Calculated properties

formula & space group & case & theory & result & experiment \\
\hline
Cs2BaBr4 & P-4 & - & r²SCAN+rVV10 & theoretical smallest valence-to-conduction band separation at the same k-point 4.85 eV & - \\
CaCo2B2 & P6_222 & - & r²SCAN & net magnetization 0.0 μB/atom & - \\
calcium peroxide (CaO2) & Immm & - & r²SCAN & ρ 3.14 g cm⁻³; cohesive energy 4.73 eV per atom & CaO2 (I4/mmm): density 3.23 g/cm³ \\
Ba4ZrV3O12 & P4mm & - & r²SCAN & formation energy per atom -3.1 eV per atom & - \\
palladium(II) fluoride (PdF2) & Pa-3 & - & r²SCAN & formation energy per atom -1.4 eV per atom & formation enthalpy -495 kJ/mol, or -1.71 eV/atom (cubic (fluorite-type)) \\
PrLuTe3 & Cmcm & - & GGA-PBE & average volume per atom 33 A^3/atom & - \\
RbY2Cl7 & C2/m & no spin & r²SCAN & theoretical electronic band gap 4.5 eV & - \\
lead manganite (PbMnO3) & P4mm & - & r²SCANh & theoretical electronic band gap 0.1 eV & - \\